First-principles data

Formula & Symmetry & System & Functional & Result \\
\hline
tetragonal Lu₅Y₅Ni₈Au₂Sn₂Bi₆Sb₂ & I4̄, tetragonal & temperature: 300 & Boltzmann equation in PET-MAD, on a structure that the potential relaxed and DFT didn't & 4ph share of the total scattering rate of heat-carrying phonons at 300 K (phonon BTE with an ML potential) 3.0 %; phonon mean free path at 50% cumulative lattice thermal conductivity at 300 K (BTE, machine-learning potential) 62.3 nm; MLIP lattice thermal conductivity in the a direction at 300 K from the phonon BTE 1.73 W/m-K; lattice contribution to the thermal conductivity along b at 300 K (Boltzmann transport, ML interatomic potential) 1.73 W/m-K; κL,c(300 K) from MLIP + phonon BTE 1.95 W/m-K \\
trigonal CoAl₅B₆O₁₈ & P3̄, trigonal & temperature: 300 & Boltzmann equation in PET-MAD, on a structure that the potential relaxed and DFT didn't & 4ph share of the total scattering rate of heat-carrying phonons at 300 K (phonon BTE with an ML potential) 2.0 %; phonon mean free path at 50% cumulative lattice thermal conductivity at 300 K (BTE, machine-learning potential) 51.1 nm; MLIP lattice thermal conductivity in the a direction at 300 K from the phonon BTE 34.96 W/m-K; lattice contribution to the thermal conductivity along b at 300 K (Boltzmann transport, ML interatomic potential) 34.96 W/m-K; κL,c(300 K) from MLIP + phonon BTE 30.50 W/m-K \\
hexagonal Au₄Ga₃IrO₈ & P6₃/mmc, hexagonal & temperature: 300, grain: 50 & Boltzmann equation in PET-MAD, on a structure that the potential relaxed and DFT didn't & 4ph share of the total scattering rate of heat-carrying phonons at 300 K (phonon BTE with an ML potential) 10.6 %; phonon mean free path at 50% cumulative lattice thermal conductivity at 300 K (BTE, machine-learning potential) 78.2 nm; MLIP lattice thermal conductivity in the a direction at 300 K from the phonon BTE 13.07 W/m-K; lattice contribution to the thermal conductivity along b at 300 K (Boltzmann transport, ML interatomic potential) 13.07 W/m-K; κL,c(300 K) from MLIP + phonon BTE 18.57 W/m-K; κl,avg (grain size 50 nm, 300 K, MLIP-BTE) 5.56 W/m-K \\
Mg3Co4Pt3Au13Rh3O26 & R3 & temperature: 300, grain: 50 & Boltzmann equation in PET-MAD, on a structure that the potential relaxed and DFT didn't & 4ph share of the total scattering rate of heat-carrying phonons at 300 K (phonon BTE with an ML potential) 7.8 %; phonon mean free path at 50% cumulative lattice thermal conductivity at 300 K (BTE, machine-learning potential) 137.9 nm; MLIP lattice thermal conductivity in the a direction at 300 K from the phonon BTE 11.85 W/m-K; lattice contribution to the thermal conductivity along b at 300 K (Boltzmann transport, ML interatomic potential) 11.85 W/m-K; κL,c(300 K) from MLIP + phonon BTE 19.39 W/m-K; κl,avg (grain size 50 nm, 300 K, MLIP-BTE) 4.93 W/m-K \\
tetragonal Hf₄Zr₆Co₉AuSn₂Bi₈ & P4̄, tetragonal & temperature: 300 & Boltzmann equation in PET-MAD, on a structure that the potential relaxed and DFT didn't & 4ph share of the total scattering rate of heat-carrying phonons at 300 K (phonon BTE with an ML potential) 3.1 %; phonon mean free path at 50% cumulative lattice thermal conductivity at 300 K (BTE, machine-learning potential) 53.7 nm; MLIP lattice thermal conductivity in the a direction at 300 K from the phonon BTE 5.02 W/m-K; lattice contribution to the thermal conductivity along b at 300 K (Boltzmann transport, ML interatomic potential) 5.02 W/m-K; κL,c(300 K) from MLIP + phonon BTE 7.69 W/m-K \\
TiSn5O12 & Cmmm & temperature: 300 & Boltzmann equation in PET-MAD, on a structure that the potential relaxed and DFT didn't & 4ph share of the total scattering rate of heat-carrying phonons at 300 K (phonon BTE with an ML potential) 3.0 %; phonon mean free path at 50% cumulative lattice thermal conductivity at 300 K (BTE, machine-learning potential) 56.4 nm; MLIP lattice thermal conductivity in the a direction at 300 K from the phonon BTE 19.35 W/m-K; lattice contribution to the thermal conductivity along b at 300 K (Boltzmann transport, ML interatomic potential) 20.81 W/m-K; κL,c(300 K) from MLIP + phonon BTE 26.88 W/m-K \\
orthorhombic Ba₂GeAs₂P₂ & I2₁2₁2₁, orthorhombic & temperature: 300 & Boltzmann equation in PET-MAD, on a structure that the potential relaxed and DFT didn't & 4ph share of the total scattering rate of heat-carrying phonons at 300 K (phonon BTE with an ML potential) 8.4 %; phonon mean free path at 50% cumulative lattice thermal conductivity at 300 K (BTE, machine-learning potential) 14.8 nm; MLIP lattice thermal conductivity in the a direction at 300 K from the phonon BTE 1.56 W/m-K; lattice contribution to the thermal conductivity along b at 300 K (Boltzmann transport, ML interatomic potential) 1.11 W/m-K; κL,c(300 K) from MLIP + phonon BTE 0.91 W/m-K \\